Simulation summary

## dissociation SiCl4* → SiCl3* + Cl* on the mixed Ru/Si-terminated RuSi(110) surface (CsCl structure) precovered with 3.1 PF3 per nm², supercell area of 0.97 nm²
rev-vdW-DF2 results
remark: this method missed its lab check on clean surfaces' barriers; DFT didn't follow the whole path
ETS − EIS, with the adsorbed reactant as initial state: 0.97 eV
apparent activation energy relative to the gas-phase reactant: 0.52 eV

## splitting of RhCl(PF3)2* into RhCl(PF3)* and PF3* on the (211) face of rhodium with preadsorbed chlorine at 5.6 × 10¹⁴ cm⁻², supercell area of 1.78 nm²
optB88-vdW//rev-vdW-DF2 results
remark: the same calculation in rev-vdW-DF2 missed its lab check on clean surfaces' barriers; a bond is so stretched that an adsorbate may be little more than its pieces; an adsorbed state may be short-lived; it may split as it lands
ETS − EIS, with the adsorbed reactant as initial state: 0.05 eV

## COH* → OH* + C* on Al/Ru-terminated RuAl(110)
optB88-vdW//rev-vdW-DF2 results
remark: the same calculation in rev-vdW-DF2 missed its lab check
ETS − EIS, with the adsorbed reactant as initial state: 0.80 eV

## the reaction Si2H6* → 2 SiH3* on Mo(110) precovered with 1.7 (CH3)3CN per nm², 1.75 nm² cell
rev-vdW-DF2 results
remark: this method missed its lab check on clean surfaces' barriers; an adsorbed state may be short-lived; only a state on top of the layer, and a chemisorbed one may have been missed; it may split as it lands; the path may rise further; only an estimate, as no saddle converged; further bonds break past the saddle
ETS − EIS, with the adsorbed reactant as initial state: 0.44 eV

## reaction Ru(PhEt)(chd)* → Ru(cyclo[C(CH2CH2)CHCHCHCHCH])(chd)* + H* on Ru(10-15) precovered with 5.9 O per nm², 1.69 nm² cell, PhEt: ethylbenzene, chd: 1,3-cyclohexadiene
RPBE//rev-vdW-DF2 results
remark: a bond is so stretched that an adsorbate may be little more than its pieces; the layer rearranges into a higher form than its reference, and a lower one may exist; the search may have missed a lower arrangement of the layer; the reactant is unbound in this method, so this means little
ETS − EIS, with the adsorbed reactant as initial state: 0.77 eV

## reaction MoI4* → MoI3* + I* on Si-terminated tetragonal MoSi2(112) precovered with 6.5 CH3 per nm², supercell area of 1.24 nm²
RPBE//rev-vdW-DF2 results
remark: the surface itself rearranges; the layer has a lower arrangement that the search missed; the barrier may be far too high, as the path may not begin at the reactant's lowest pose; the layer rearranges into a higher form than its reference, and a lower one may exist; close to its periodic image, so may depend on the cell's size; may include a further rebuilding of the surface; getting through the layer probably has a higher barrier; the reactant is unbound in this method, so this means little
ETS − EIS, with the adsorbed reactant as initial state: 3.59 eV

## reaction Ni(dmap)2* → Ni(dmap)* + dmap* on Ni/Si-terminated NiSi(111) precovered with 13.0 Si per nm², 1.54 nm² cell, dmap: 1-dimethylamino-2-propoxide
RPBE//rev-vdW-DF2 results
remark: the search may have missed a lower arrangement of the layer
ETS − EIS, with the adsorbed reactant as initial state: 0.35 eV
apparent activation energy relative to the gas-phase reactant: 0.10 eV

## H elimination from adsorbed SiH3N(CH3)2 to adsorbed SiH2N(CH3)2 on Si-terminated RhSi(011) (MnP-type, lattice axes b < a < c) carrying 10.1 F/nm², supercell area of 1.58 nm²
r2SCAN+rVV10//rev-vdW-DF2 results
remark: the same calculation in rev-vdW-DF2 missed its lab check on clean surfaces' barriers; the surface itself rearranges; the layer rearranges into a lower form than its reference; it may split as it lands; the layer has a lower arrangement that the search missed; counts from the reactant's rearranged layer; may include a further rebuilding of the surface
ETS − EIS, with the adsorbed reactant as initial state: 0.19 eV

## dissociation of adsorbed N2H4 into 2 adsorbed NH2 on Ir(111) at a F precoverage of 7.8 nm⁻², supercell area of 1.03 nm²
RPBE//rev-vdW-DF2 results
ETS − EIS, with the adsorbed reactant as initial state: 0.76 eV
reverse activation barrier from the separately adsorbed products: 0.90 eV
ΔEa,app (covered − clean), with gas-phase reference states: -1.36 eV

## reaction Ni(iPr-amd)2* → Ni(iPr-amd)* + iPr-amd* on Al/Ni-terminated NiAl(110) precovered with 1.8 CH3CH(CH2)CH3 per nm², 1.64 nm² cell, iPr-amd: N,N'-diisopropylacetamidinate
RPBE//rev-vdW-DF2 results
remark: the barrier may be far too high, as the path may not begin at the reactant's lowest pose; the surface itself rearranges; the layer rearranges into a higher form than its reference, and a lower one may exist; the reactant is unbound in this method, so this means little
ETS − EIS, with the adsorbed reactant as initial state: 1.31 eV

## the reaction CCHCHCO* → CCHCHC* + O* on Pt(111)
rev-vdW-DF2 results
remark: this method missed its lab check
ETS − EIS, with the adsorbed reactant as initial state: 2.43 eV

## Ta(CH3)2(NH2)Cl2(ads) → Ta(CH3)2(NH)Cl2(ads) + H(ads) on ε-TaN(10-11) (N termination)
rev-vdW-DF2 results
remark: this method missed its lab check; a bond is so stretched that an adsorbate may be little more than its pieces; the barrier may be far too high, as the path may not begin at the reactant's lowest pose
ETS − EIS, with the adsorbed reactant as initial state: 1.40 eV